Formula	Symmetry	Case	Functional	Remark	Result
OH-bearing amorphous InGaZnO<sub>4</sub> in reconstructed form, with HCl added at 3.4 per nm²	-	recoil ejection of ZnCl from the surface, 5.227 eV recoil of ZnCl as a whole along the outward surface normal, 2 Zn-O bonds to the surface, Zn 1.08 Å below the highest atom, 1.16 nm² cell, 0 K, single trajectory, departing fragment = kicked atoms plus any ligands still attached, minus any atoms that broke away	r²SCAN molecular dynamics	may be off, as the trajectory didn't conserve energy well; a learned potential made the glass	vertical rise of the escaping fragment at 227.8 fs 3.50 Å
aqueous-phase hydrolysis of the Si-O linkage by water in the Si(OH)<sub>2</sub>F-OSi(OH)<sub>3</sub> cluster representing SiO<sub>2</sub>	-	associative reaction in pure water with 2 more waters included explicitly	r²SCAN-D4/SMD//B3LYP-D4	this method missed its lab check	G(reactant complex) − G(separated reactants) at 25 °C -5.7 kJ mol⁻¹; ΔG<sub>TS1</sub> relative to the sum of the isolated reactants (Si–O bond making, T = 25 °C) 26.2 kJ mol⁻¹; G<sub>rel</sub> of the 1st intermediate (adduct, T = 25 °C, referenced to separated reactants) 24.8 kJ mol⁻¹; relative free energy at 25 °C of the adduct formed as the second intermediate, with the sum of the isolated reactants set to zero 46.2 kJ mol⁻¹; relative Gibbs energy of intermediate 3 (adduct, 25 °C, separated reactants = 0) 41.8 kJ mol⁻¹; TS4 Gibbs energy ΔG referenced to the separate reactants at 25 °C (Si–O bond rupture) 44.2 kJ mol⁻¹
monoclinic Ga<sub>2</sub>O<sub>3</sub>	-	(Ca<sub>Ga</sub>–F<sub>O</sub>) defect complex, charge 0, O position with CN 3 and d(O–Ga) = 1.84–1.94 Å, plus Ga position with CN 6 and d(Ga–O) = 1.94–2.07 Å	r²SCAN	-	net atomic charge from Bader analysis for one O atom 3.0 Å from the center of the defect -1.30 e; net atomic charge from Bader analysis for one O atom 3.1 Å from the center of the defect -1.31 e; net atomic charge from Bader analysis for one O atom 3.4 Å from the center of the defect -1.32 e; net atomic charge from Bader analysis for one O atom 3.6 Å from the center of the defect -1.28 e; mean QTAIM charge q(O) of 3 atoms 3.7 Å from the centre of the defect -1.30 e
gaseous AsMe2(OtBu)⁺	-	doublet, cation of: (tert-butoxy)dimethylarsine	ωB97X-D3(BJ)	-	As Hirshfeld charge 0.57 e; lowest Hirshfeld charge on a single methyl ligand 0.14 e; Hirshfeld charge per methyl ligand (most positive value) 0.15 e; Hirshfeld charge on the tert-butoxide ligand 0.13 e; As Hirshfeld spin population 0.58; min. Hirshfeld spin pop., single CH3 ligand 0.09
luzonite Ga3AlAs4	P-43m	Cd on Al's site, an ordered alloy	r²SCAN with HSE06 band edges	may be too deep; only probably shallow; this method missed its lab check	acceptor ionization energy (−1/0) 0.14 eV; transition level ε(−1/0) measured down from the CBM 1.53 eV
Ti diffusion along the (10-13)[1-210] symmetric tilt grain boundary in hcp Ru	-	-	r²SCAN	this method missed its lab check	Q = E<sub>f</sub> + E<sub>m</sub> along [1-210] (E<sub>f</sub> = 0 if no defect must form) 3.20 eV; Q = E<sub>f</sub> + E<sub>m</sub> along [30-3-2] (E<sub>f</sub> = 0 if no defect must form) 4.79 eV; activation energy difference relative to bulk diffusion, along the easiest direction -1.86 eV; difference between grain-boundary and bulk activation energies plus segregation energy (lowest-barrier direction) -2.29 eV
gaseous VCl3(NHtBu)⁻	-	triplet, anion of: (tert-butylamido)trichlorovanadium	ωB97X-D3(BJ)	-	V Hirshfeld charge 0.26 e; lowest Cl Hirshfeld atomic charge -0.36 e; most positive chlorine Hirshfeld atomic charge -0.33 e; HPA charge on the NHtBu ligand -0.22 e; V Hirshfeld spin population 1.83; lowest integrated spin density on a single Cl atom (Hirshfeld partitioning) 0.04
the aqueous equilibrium [Zr(OH)4(H2O)2] + C5H9NO2 ⇌ [Zr(C5H8NO2)(OH)3(H2O)] + 2 H2O	-	ligand, in any protonation state: L-prolinate	ωB97M-V/SMD//B3LYP-D4 with no outer waters	not checked against measurements, and ωB97M-V/SMD's mean absolute error on binding constants is 9.3 log units	base-10 logarithm of the equilibrium constant at 25 °C 5.0; standard reaction Gibbs energy at 25 °C -28.7 kJ mol⁻¹
amorphous indium zinc oxide with an atomic In:Zn ratio of 1:1	-	O atom (bonded to 4 In; to 3 In without the defect; 2.91 Å from the defect) at interstitial H (charge -1; as H on metal; nearest metals In at 1.8 Å, Zn at 2.6 Å, In at 3.1 Å, Zn at 3.1 Å and Zn at 3.1 Å)	r²SCAN	such values missed their lab check; a learned potential made the glass; usually not the lowest form at this charge	oxygen-17 quadrupolar coupling C_Q 3.06 MHz; quadrupole asymmetry parameter η 0.79
2H-AlN	-	Tc<sub>Al</sub> defect, charge +1, spin 1/2, about Cs symmetry, nucleus: Al with 4 N at 1.86 to 1.95 Å, 2.93 Å from the atom with the most spin	HSE	the isotropic part lacks core polarization	isotropic ²⁷Al HFCC 29.2 MHz; ²⁷Al anisotropic hyperfine constant b (A∥ = a + 2b) 2.30 MHz
ZrSiO4	I41/amd	P on Si's site next to a vacancy of Si, in its lowest form at each charge	HSE	not checked against measurements	transition level ε(−3/0) measured from the VBM 2.63 eV; ∂(ε(0/-3) − E<sub>VBM</sub>)/∂P 14 meV/GPa; linear pressure coefficient of E<sub>CBM</sub> − ε(0/-3) 14 meV/GPa
3C-SiC	F-43m	Cl on C's site, net spin 1 μB at charge +2 and 0 μB at charge +1	DD-r²SCAN	such values missed their lab check	luminescence band width at 0 K for capture of an electron by the defect with charge +2 0.26 eV; spectral width of the emission at T = 0 K (h⁺ capture, initial q = +1) 0.27 eV
vacuum-separated ZrO<sub>2</sub> (001) slab containing 6 cation planes and constructed from the non-centrosymmetric orthorhombic structure (space group Pca2_1)	-	polar axis along c, 1×2 supercell (53 Å²) with 2 OH⁻ adsorbed on the positive surface and 2 H⁺ on the negative surface, 1 Ca substituting for Zr and 1 oxygen vacancy, dopants in the outermost cation layer of the positive polar surface	PBEsol on r²SCAN+rVV10 geometries	the same calculation in r2SCAN+rVV10 missed its lab check; the doped film is only metastable; includes a rearrangement of a face with the dopants in the middle	Ca dopant segregation energy referenced to the mid-film position, negative for favorable segregation -0.379 eV per Ca
reaction Ni(Me-amd)2* → Ni(Me-amd)* + Me-amd* on Al/Ni-terminated NiAl(110) precovered with 1.8 CH3CH(CH2)CH3 per nm²	-	1.64 nm² cell, Me-amd: N,N'-dimethylacetamidinate	optB88-vdW//rev-vdW-DF2	the same calculation in rev-vdW-DF2 missed its lab check on clean surfaces' barriers	activation energy from the adsorbed reactant 0.89 eV; apparent activation barrier, referenced to the gas-phase reactant -2.97 eV
bare monoclinic ZrO2(001)	-	ordered monolayer of the thiol C10H5F17S (R-SH → RS* + H*, R = 1H,1H,2H,2H-perfluorodecyl, H* on a surface anion), 1.86 molecules per nm², 1 per cell	BEEF-vdW on rev-vdW-DF2 geometries	this kind of calculation missed its lab check; such changes were mostly too negative; the surface may rebuild to a lower form	ΔΦ (vacuum level shift, no band bending) -0.12 eV
I_Al in RuAl(110) (Al/Ru-terminated, site depth 2.1 Å)	-	-	rev-vdW-DF2	-	height of I relative to the top atomic plane of the clean surface -2.06 Å; off-centre displacement of the iodine atom 0.06 Å; distance between I and the closest Ru atom 2.56 Å; distance between I and the closest Al atom 3.09 Å; net Bader charge of I 0.17 e; largest atomic displacement in the host lattice 0.18 Å